First-principles data

## Cd2Hg3Te5 (cadmium mercury telluride) (space group #160)
Stillinger-Weber (force field) results
remark: without LO-TO splitting
highest phonon wavenumber at q = 0 (without LO–TO splitting): 198 cm^-1

## As2 Ge1 Te4 (space group #166), under uniaxial strain of -3.6% in the [1-100] direction
LDA results
remark: without LO-TO splitting
highest phonon wavenumber at q = 0 (without LO–TO splitting): 203 cm^-1

## Sr2HfO4 (strontium hafnium oxide) (space group #55), +3% isotropic strain within the (001) plane
HSE06 results
remark: without LO-TO splitting
highest phonon wavenumber at q = 0 (without LO–TO splitting): 616 cm^-1

## Ga2 S1 Se1 Te2 Zn1 (space group #1), +0.8% isotropic strain within the (100) plane
r2SCAN results
remark: without LO-TO splitting
highest phonon wavenumber at q = 0 (without LO–TO splitting): 314 cm^-1

## ZrCl4 (zirconium chloride) (space group #121), at p = 2 GPa
r2SCAN+D3(BJ) results
remark: without LO-TO splitting
highest phonon wavenumber at q = 0 (without LO–TO splitting): 414 cm^-1

## K2TlVSe4 (potassium thallium vanadium selenide) (space group #121), at p = 1 GPa
PBEsol results
remark: without LO-TO splitting
highest phonon wavenumber at q = 0 (without LO–TO splitting): 375 cm^-1

## B1 Ga3 N2 P2 (space group #115)
r2SCAN results
remark: without LO-TO splitting
highest phonon wavenumber at q = 0 (without LO–TO splitting): 719 cm^-1

## NaIn3P2Te2 (space group P-4m2), -2% biaxial strain in the (001) plane
HSE06 results
remark: without LO-TO splitting
highest phonon wavenumber at q = 0 (without LO–TO splitting): 326 cm^-1

## H1 N1 Sr2 (space group #164), same cell size and shape as Ba2NH
PBEsol results
remark: without LO-TO splitting
highest phonon wavenumber at q = 0 (without LO–TO splitting): 571 cm^-1

## Cd2 Mg4 Se5 Te1 (space group #1), [001] axis strained by +2%, remaining dimensions unchanged
r2SCAN results
remark: without LO-TO splitting
highest phonon wavenumber at q = 0 (without LO–TO splitting): 286 cm^-1

## intermetallic Ba2CuAu (space group #194)
CHGNet 0.3.0 (machine-learned potential) results
remark: without LO-TO splitting
highest phonon wavenumber at q = 0 (without LO–TO splitting): 112 cm^-1

## CsScCdBr6 (cesium scandium cadmium bromide) (space group #149)
HSE06 results
remark: without LO-TO splitting
highest phonon wavenumber at q = 0 (without LO–TO splitting): 254 cm^-1